Computed values

NiPtO3 in R-3 by DFT (PBE) → mass per unit volume 9.30 g/cm3, decomposition energy (negative if stable) 82 meV per atom, cohesive energy 4.48 eV per atom
LuNi4Al8 in I4/mmm by r2SCAN meta-GGA → mass per unit volume 5.73 g/cm3, cohesive energy 4.59 eV per atom, Fermi-level density of states 0.32 per eV per atom